Computed values

G0W0@ωB97X-D3(BJ)//ωB97X-D3(BJ) run on gaseous Bi(SiH3)2, name: bis(silyl)bismuth (remark: not checked against measurements) finished: binding energy of occupied level 7 (counted from the highest, with levels of like energy grouped) = 12.8 eV, binding energy of occupied level 8 (counted from the highest, with levels of like energy grouped) = 16.4 eV, binding energy of occupied level 9 (counted from the highest, with levels of like energy grouped) = 16.8 eV, binding energy of occupied level 10 (counted from the highest, with levels of like energy grouped) = 17.6 eV, binding energy of occupied level 11 (counted from the highest, with levels of like energy grouped) = 18.9 eV, binding energy of occupied level 12 (counted from the highest, with levels of like energy grouped) = 19.4 eV
HSE06-D3(BJ)//r²SCAN+rVV10 run on (2×1) Si(100) with one chlorine atom chemisorbed on each atom of the surface dimers, etch step Cl2(g) → Cl (on the site's neighbour Si) + Cl (on the site's own Si), with the surface's Si-Si parted (the first reaction of Cl2 near the Si-Si back bond of (*O)(*Si)(*SiCl)SiCl; O inserted in one of its back bonds), supercell cross-section 1.18 nm² (remark: not checked against measurements) finished: adsorption energy before reaction (negative if bound) = -0.21 eV, reaction energy (from the separated reactants to the product) = -2.28 eV
HSE06 on r²SCAN geometries run on additional rhodium atom in the amorphous Ta2O5 matrix, -1 charge state, Fermi level at the middle of the gap, averaged over supercells using the most stable site in each (remark: not checked against measurements; a learned potential made the glass) finished: solution energy (against a free Rh atom) = -1.11 eV
hybrid DFT (HSE06) run on rutile titania (P42/mnm, no. 136), rhenium replacing titanium (Re_Ti), total spin moment of 2 μB in the +1 charge state and 3 μB in the 0 charge state, with a metastable structure in the +1 charge state (remark: the carrier changes its orbital on the way; depends on the cell's size; the host also self-traps holes; from an extrapolated curve; such barriers missed their lab check, and real ones can be far lower) finished: classical capture barrier from the configuration-coordinate curves (hole capture at charge 0) = 0.66 eV
HSE06-D3(BJ)//r²SCAN+rVV10 run on (10-10) surface of LaCl3, reaction La* + 3 Cl* + H2O(g) → La vacancy + LaCl2(OH)(g) + HCl(g) at a top La atom (originally bonded to 8 Cl), 1.96 nm^2 surface supercell (remark: r2SCAN+rVV10 missed its lab check on which materials etch) finished: overall reaction energy per atom removed = 5.67 eV
G0W0@r²SCAN + r²SCAN relaxation energies run on tetragonal ordered In0.5Al0.5P (P-4m2, no. 115), platinum replacing indium (Pt_In) (remark: spin-orbit coupling matters here, and is left out; less sure for a partly filled d or f shell; not converged with the cell's size; not checked against measurements) finished: transition level above valence band (+1/0) = 0.57 eV
transition-state theory on r²SCAN+rVV10 run on single Ta adatom at a close-packed step on the Ir(100) surface (remark: this method missed its lab check on barriers) finished: rate per path of hopping on the terrace (25 °C) = 8e-15 s⁻¹, rate per path of hopping on the terrace (100 °C) = 1.7e-09 s⁻¹, rate per path of hopping on the terrace (250 °C) = 0.0019 s⁻¹, rate per path of hopping on the terrace (400 °C) = 4.4 s⁻¹
HSE06 on r²SCAN geometries run on amorphous gallium-zinc oxide (5:1 Ga:Zn), O atom (bonded to 3 Ga; 3.29 Å from the defect) at an O vacancy holding one H (charge +1; as H on metal; the missing O was bonded to 3 Ga; nearest metals Ga at 1.6 Å, Ga at 1.9 Å, Ga at 2.3 Å, Ga at 3.2 Å and Ga at 3.6 Å) (remark: such values missed their lab check; a learned potential made the glass; includes a lasting rearrangement of the glass) finished: quadrupole coupling C_Q of ¹⁷O = 5.49 MHz
TASK run on V_O + 2 H near the a-SiO2/a-InGaZnO4 interface, depth in a-InGaZnO4 = 6.3 Å, relative to interface 2 (remark: one site in one model; the glass itself may hold the carrier; the passivant doesn't stay bonded at the defect; includes a wider rearrangement of the stack; an unsure charge correction; its depth differs with its charge; the same calculation in HSE06 missed its lab check) finished: transition level above valence band of amorphous InGaZnO4 (+4/+2) = 2.00 eV
r²SCAN+rVV10//rev-vdW-DF2 run on dissociation of adsorbed Rh(CH2CHCH2)3 into adsorbed Rh(CH2CHCH2)2(CH2CHCH) and H on H-precovered Rh(111) (12.7 H atoms per nm²), cell cross-section 1.57 nm^2 (remark: the same calculation in rev-vdW-DF2 missed its lab check on clean surfaces' barriers; the clean surface was searched harder than the layer; the slab's lower magnetic state isn't used; it binds differently on the clean surface) finished: energy of the transition state less that on the clean surface, both relative to the gas = 0.20 eV
optB86b-vdW on r²SCAN geometries run on ZrC (Fm-3m), Si on C's site (remark: not checked against measurements) finished: solution energy (against bulk Si and diamond) = 2.57 eV
RPBE run on single Cl atom adsorbed on Au(100) (remark: not checked against measurements) finished: adsorption energy from the free atom (negative if bound) = -2.292 eV
optB88-vdW//rev-vdW-DF2 run on surface reaction Si3H8* → SiH3SiH2SiH2* + H* over CoSi(100) (Co/Si termination) at an acac coverage of 2.6 per nm², 1.56 nm² cell, acac: acetylacetonate (remark: the same calculation in rev-vdW-DF2 missed its lab check on clean surfaces' barriers) finished: reverse activation barrier from the separately adsorbed products = 0.32 eV, energy of the transition state relative to the gas-phase reactant = -0.84 eV
DFT (r2SCAN) run on tetragonal MoSi2 (molybdenum disilicide) (I4/mmm, no. 139), rhenium replacing molybdenum (Re_Mo), chemical-potential range limited by precipitation of the pure elements or by vacancies forming spontaneously, without other compounds as competing phases (remark: not checked against measurements; may not be converged with the cell's size) finished: solution energy (Mo-rich, Re from bulk Re) = 0.28 eV, solution energy (Si-rich, Re from bulk Re) = -1.14 eV
RPBE + defect scattering theory run on hexagonal Ti5Si3 (pentatitanium trisilicide) (P63/mcm, no. 193), oxygen at an interstitial site neighboring a vacant titanium site (O_i–Va_Ti), one Ti removed from the 4d site (remark: not checked against measurements; only the initial slope, as a whole at.% may add far less; only metastable, as the same atoms are lower as a pair) finished: residual resistivity in the dilute limit (averaged over directions) = 119 μΩ cm per at.%
r²SCAN+rVV10 run on polar orthorhombic ZrO2 (space group Pca2_1) with 3.12% of the cations replaced by Y and 1.56% of the anions replaced by Cl, σ = 0, Zr31YO63Cl SQS (one configuration), homogeneous P reversal through P4_2/nmc finished: mean travel of the anions relative to the cations = 0.588 Å, effective charge of an anion over its travel = -1.92 e
HSE06 on r²SCAN+rVV10 geometries run on 5-layer stack of InSe in AbbA BccB CaaC AbbA CaaC stacking, stacking sequence read from the bottom up, capital letters denote anions (remark: not checked against measurements) finished: conduction band minimum relative to the vacuum above (at Γ) = -4.454 eV, share of the conduction band minimum on layer 1 from the bottom = 12 %, share of the conduction band minimum on layer 2 from the bottom = 22 %, share of the conduction band minimum on layer 3 from the bottom = 28 %, share of the conduction band minimum on layer 4 from the bottom = 25 %, share of the conduction band minimum on layer 5 from the bottom = 14 %
rev-vdW-DF2 run on CH3CH(ads) → CH2CH(ads) + H(ads) on RuAl(110) with mixed Al/Ru termination (remark: not checked against measurements) finished: reaction energy (each species adsorbed separately) = -0.35 eV
DFT-PBEsol run on diffusion of the Al self-interstitial along the coincidence interface of Al3Sc(111) with N-terminated wurtzite AlN(000-1), lattices matched 4:13 by surface cells, in-plane rotation 13.9°, AlN lattice strained to fit by 3.2% and 3.2% (remark: the same calculation in r2SCAN missed its lab check; an idealized interface) finished: migration barrier (along [10-1]) = 1.64 eV, migration barrier (along [-12-1]) = 1.64 eV, migration barrier in the easiest direction minus the bulk's = 1.60 eV, migration barrier in the easiest direction minus the bulk's, plus the segregation energy = -1.55 eV
hybrid DFT (HSE06) run on YAG (Y3Al5O12) (Ia-3d), Be on Y's site (remark: the host's gap may be too narrow; not checked against measurements) finished: transition level above valence band (0/-1) = 1.31 eV, transition level below conduction band (0/-1) = 4.98 eV
HISS run on ordered Hf0.5Zr0.5O2 (Pc, no. 7), vacant hafnium site (Va_Hf), total magnetic moment 1 μB for q = -3 and 0 μB for q = -4 (remark: one charge is never the lowest (negative U); this method missed its lab check) finished: transition level above valence band (-3/-4) = 2.34 eV, transition level below conduction band (-3/-4) = 4.15 eV
hybrid DFT (HSE06) run on an O vacancy near the interface of orthorhombic HfO2(100) on amorphous Al2O3, 0.8 Å into the orthorhombic HfO2 from interface 1, at a site bonded to 1 Al + 2 Hf (remark: one site in one model) finished: net spin moment (charge state +2) = 0.00 μB, shortest distance across the vacancy, Al-Hf (charge state +2) = 3.23 Å
DD-RSH-CAM run on rhombohedral BTO (R3m, no. 160), nickel replacing barium (Ni_Ba) (remark: the carriers may be the host's own; a charge may not be stable; this method missed its lab check) finished: lowest stable charge = -2 e
r²SCAN molecular dynamics run on initially bare TiN(100), then modified (added O: 22.4 per nm²), recoil ejection of Ti from the surface, kick along the outward normal to the Ti atom, which has 5 Ti-O bonds to the surface and lies 2.15 Å below the highest atom, 0.71 nm² cell at 0 K, one trajectory after a recoil of 14.77 eV finished: force pulling the Ti back (at 68 fs) = 1.65 eV/Å, force pulling the Ti back (at 87.58 fs) = 0.96 eV/Å, force pulling the Ti back (at 108.37 fs) = 0.43 eV/Å, force pulling the Ti back (at 130.83 fs) = 0.20 eV/Å